Computed values

1. In4IrSc5 in P4/mmm, -0.5% biaxial strain in the (001) plane: SCAN+rVV10 calculated band gap 0.0 eV
2. Pd2CuIn in P4/mmm, +2% biaxial strain in the (110) plane, other dimensions held: TM calculated band gap 0.0 eV